Simulation summary

TiSi2 [Cmcm, orthorhombic], Al impurity, Δμ_i ≤ 0 and vacancy E_f ≥ 0 as the only bounds on the rich limits, no limits from other compounds / PBEsol on r²SCAN geometries (remark: the same calculation in r2SCAN missed its lab check) / activation energy for Si-vacancy-mediated diffusion at equilibrium under Ti-rich conditions, referenced to the most stable site 0.82 eV / activation energy for Si-vacancy-mediated diffusion at equilibrium under Si-rich conditions, referenced to the most stable site 1.83 eV
ZrSi2 [Cmcm, orthorhombic], Na impurity, Δμ_i ≤ 0 and vacancy E_f ≥ 0 as the only bounds on the rich limits, no limits from other compounds / PBEsol on r²SCAN geometries (remark: the same calculation in r2SCAN missed its lab check) / activation energy for Si-vacancy-mediated diffusion at equilibrium under Zr-rich conditions, referenced to the most stable site 1.21 eV / activation energy for Si-vacancy-mediated diffusion at equilibrium under Si-rich conditions, referenced to the most stable site 3.18 eV
NiSi2 [Fm-3m, cubic], Al impurity, Δμ_i ≤ 0 and vacancy E_f ≥ 0 as the only bounds on the rich limits, no limits from other compounds / optB86b-vdW on r²SCAN geometries (remark: the same calculation in r2SCAN missed its lab check; this route is in doubt) / activation energy for Si-vacancy-mediated diffusion at equilibrium under Ni-rich conditions, referenced to the most stable site 1.36 eV / activation energy for Si-vacancy-mediated diffusion at equilibrium under Si-rich conditions, referenced to the most stable site 1.85 eV
IrSi [Pnma, orthorhombic], Ag impurity, Δμ_i ≤ 0 and vacancy E_f ≥ 0 as the only bounds on the rich limits, no limits from other compounds / optB86b-vdW on r²SCAN geometries (remark: the same calculation in r2SCAN missed its lab check) / activation energy for Si-vacancy-mediated diffusion at equilibrium under Ir-rich conditions, referenced to the most stable site 3.52 eV / activation energy for Si-vacancy-mediated diffusion at equilibrium under Si-rich conditions, referenced to the most stable site 7.41 eV
NbSi2 [P6222, hexagonal], K impurity, Δμ_i ≤ 0 and vacancy E_f ≥ 0 as the only bounds on the rich limits, no limits from other compounds / DFT-r2SCAN (remark: this method missed its lab check) / activation energy for Si-vacancy-mediated diffusion at equilibrium under Nb-rich conditions, referenced to the most stable site 1.72 eV / activation energy for Si-vacancy-mediated diffusion at equilibrium under Si-rich conditions, referenced to the most stable site 3.06 eV
TiSi [Pnma, orthorhombic], Mg impurity, Δμ_i ≤ 0 and vacancy E_f ≥ 0 as the only bounds on the rich limits, no limits from other compounds / DFT-r2SCAN (remark: this method missed its lab check; this route is in doubt) / activation energy for Si-vacancy-mediated diffusion at equilibrium under Ti-rich conditions, referenced to the most stable site 4.11 eV / activation energy for Si-vacancy-mediated diffusion at equilibrium under Si-rich conditions, referenced to the most stable site 7.60 eV
MoSi2 [I4/mmm, tetragonal], In impurity, Δμ_i ≤ 0 and vacancy E_f ≥ 0 as the only bounds on the rich limits, no limits from other compounds / DFT-r2SCAN (remark: this method missed its lab check; may not be converged with the cell's size; this route is in doubt) / activation energy for Si-vacancy-mediated diffusion at equilibrium under Mo-rich conditions, referenced to the most stable site 2.35 eV / activation energy for Si-vacancy-mediated diffusion at equilibrium under Si-rich conditions, referenced to the most stable site 3.05 eV
RuSi [Pm-3m, cubic], Sc impurity, Δμ_i ≤ 0 and vacancy E_f ≥ 0 as the only bounds on the rich limits, no limits from other compounds / DFT-r2SCAN (remark: this method missed its lab check) / activation energy for Si-vacancy-mediated diffusion at equilibrium under Ru-rich conditions, referenced to the most stable site 3.56 eV / activation energy for Si-vacancy-mediated diffusion at equilibrium under Si-rich conditions, referenced to the most stable site 3.83 eV